DFT results

formula & symmetry & system & functional & volume [Å³/atom] \\
\hline
Co$_4$As$_3$PSeS$_3$ & R3, #146 & - & hybrid DFT (HSE06) & 14.3 \\
CuAu-ordered Ga$_{0.5}$Al$_{0.5}$N & - & 12 GPa & DFT (r2SCAN) & 10.3 \\
CBrN & Pmmn, #59 & 8 GPa & r²SCAN+D3(BJ) & 15.8 \\
CuPtW & P4/nmm, #129 & - & DFT (PBEsol) & 14.0 \\
Al$_3$Ga$_3$B$_2$As$_8$ & R3m, #160 & - & DFT (PBEsol) & 20.4 \\
Sn3Ge2S10 & P-3m1 & - & r²SCAN+rVV10 & 21.8 \\
Ga$_3$La$_2$Ca & P4/mmm, #123 & - & r²SCAN+SOC & 26.0 \\
B2 IrAl & - & - & DFT (LDA) & 13.1 \\